Task: estimate the ωB97M-V/SMD//B3LYP-D4 result for the third transition state in the aqueous cleavage of the Si-Si bond of SiH(SiH3)2-SiH3 (a cluster model of silicon) by water (helped by ethylenediamine) (3 further explicit waters, etchant at 1 mol/L, associative path; at this point: H transfer).
Answer: central Si atomic charge (IAO) 0.72 e and leaving-silicon IAO charge -0.02 e

Q: What does ωB97M-V/SMD//B3LYP-D4 give for the third transition state in the aqueous cleavage of the Si-Si bond of SiH2(OH)-Si(GeH3)3 (a cluster model of SiGe) by F⁻ (3 further explicit waters, etchant at 1 mol/L, associative path; at this point: H transfer)?
A: The central Si atomic charge (IAO) is 1.42 e and the leaving-silicon IAO charge is -0.21 e.

Q: What does ωB97M-V/SMD//B3LYP-D4 give for the fourth transition state in the aqueous cleavage of the Si-Si bond of Si(SiH3)2(OH)-SiH3 (a cluster model of silicon) by water (4 further explicit waters, in pure water, associative path; at this point: 2 H transfers)?
A: The central Si atomic charge (IAO) is 1.02 e and the leaving-silicon IAO charge is -0.09 e.

Task: estimate the ωB97M-V/SMD//B3LYP-D4 result for the second transition state in the aqueous cleavage of the Si-C bond of Si(CH3)2(OH)-CH3 (a cluster model of a low-k organosilicate) by HF (3 further explicit waters, etchant at 1 mol/L, dissociative path; at this point: Si-F forms).
Answer: central Si atomic charge (IAO) 1.74 e and leaving-carbon IAO charge -0.67 e

Task: estimate the ωB97M-V/SMD//B3LYP-D4 result for the second transition state in the aqueous cleavage of the Si-As bond of SiH2(OH)-AsH2 (a cluster model of arsenic-doped silicon) by water (3 further explicit waters, in pure water, direct path with no adduct; at this point: H transfer).
Answer: central Si atomic charge (IAO) 1.39 e and leaving-arsenic IAO charge -0.51 e

Q: What does ωB97M-V/SMD//B3LYP-D4 give for the second transition state in the aqueous cleavage of the Si-Si bond of SiH2(OH)-SiH2PH2 (a cluster model of phosphorus-doped silicon) by water (3 further explicit waters, in pure water, direct path with no adduct; at this point: H transfer)?
A: The central Si atomic charge (IAO) is 1.37 e and the leaving-silicon IAO charge is 0.03 e.

Task: estimate the ωB97M-V/SMD//B3LYP-D4 result for the second intermediate in the aqueous cleavage of the Si-Si bond of SiH(SiH3)(OH)-SiH3 (a cluster model of silicon) by water (3 further explicit waters, in pure water, associative path; at this point: with the bond broken and a new group on the center).
Answer: central Si atomic charge (IAO) 1.20 e and leaving-silicon IAO charge -0.20 e

Task: estimate the ωB97M-V/SMD//B3LYP-D4 result for the second transition state in the aqueous cleavage of the Si-Si bond of Si(BH3⁻)(SiH3)(OH)-SiH3 (a cluster model of silicon with boron) by HF2⁻ (3 further explicit waters, etchant at 1 mol/L, direct path with no adduct; at this point: 3 H transfers) (remark: continuum solvation is poor at so high a charge).
Answer: central Si atomic charge (IAO) 1.23 e and leaving-silicon IAO charge -0.03 e

Q: What does ωB97M-V/SMD//B3LYP-D4 give for the third transition state in the aqueous cleavage of the Si-Si bond of Si(SiH3)2(OH)-SiH3 (a cluster model of silicon) by H2F3⁻ (3 further explicit waters, etchant at 1 mol/L, associative path; at this point: Si-F forms and 5 H transfers)?
A: The central Si atomic charge (IAO) is 1.10 e and the leaving-silicon IAO charge is -0.09 e.

Q: What does ωB97M-V/SMD//B3LYP-D4 give for the second intermediate in the aqueous cleavage of the Si-Si bond of SiH2(OH)-SiF3 (a cluster model of silicon) by HF (3 further explicit waters, etchant at 1 mol/L, associative path; at this point: with the bond broken and a new group on the center)?
A: The central Si atomic charge (IAO) is 1.46 e, the leaving-silicon IAO charge is 0.98 e and the Wiberg index of the Si–F bond just formed is 0.61.

Q: What does ωB97M-V/SMD//B3LYP-D4 give for the second intermediate in the aqueous cleavage of the Si-Si bond of SiH(OSiH3)2-SiH3 (a cluster model of silicon's native oxide) by HF (3 further explicit waters, etchant at 1 mol/L, associative path; at this point: with the bond broken and a new group on the center)?
A: The central Si atomic charge (IAO) is 1.74 e, the leaving-silicon IAO charge is -0.26 e and the Wiberg index of the Si–F bond just formed is 0.62.

Q: What does ωB97M-V/SMD//B3LYP-D4 give for the third transition state in the aqueous cleavage of the Si-Si bond of Si(OSiH3)3-SiH3 (a cluster model of silicon under its native oxide) by HF2⁻ (3 further explicit waters, etchant at 1 mol/L, associative path; at this point: 2 H transfers)?
A: The central Si atomic charge (IAO) is 2.00 e and the leaving-silicon IAO charge is -0.14 e.

Task: estimate the ωB97M-V/SMD//B3LYP-D4 result for the third transition state in the aqueous cleavage of the Si-Ge bond of SiH2(OH)-GeH3 (a cluster model of SiGe) by HF2⁻ (3 further explicit waters, etchant at 1 mol/L, associative path; at this point: H transfer).
Answer: central Si atomic charge (IAO) 1.44 e and leaving-germanium IAO charge -0.21 e

Q: What does ωB97M-V/SMD//B3LYP-D4 give for the third transition state in the aqueous cleavage of the Si-H bond of Si-H on the dimer of a nine-atom cage cut from Si(100) and capped with H (a cluster model of silicon) by OH⁻ (3 further explicit waters, etchant at 1 mol/L, associative path; at this point: H transfer)?
A: The central Si atomic charge (IAO) is 0.60 e and the leaving-hydrogen IAO charge is -0.42 e.

Task: estimate the ωB97M-V/SMD//B3LYP-D4 result for the third transition state in the aqueous cleavage of the Si-Ge bond of Si(GeH3)(OH)2-GeH3 (a cluster model of SiGe) by water (helped by ethylenediamine) (3 further explicit waters, etchant at 1 mol/L, associative path; at this point: H transfer).
Answer: central Si atomic charge (IAO) 1.54 e and leaving-germanium IAO charge -0.09 e

Task: estimate the ωB97M-V/SMD//B3LYP-D4 result for the second intermediate in the aqueous cleavage of the Si-Ge bond of SiH(GeH3)F-GeH3 (a cluster model of SiGe) by F⁻ (3 further explicit waters, etchant at 1 mol/L, associative path; at this point: with the bond broken and a new group on the center).
Answer: central Si atomic charge (IAO) 1.33 e and leaving-germanium IAO charge -0.40 e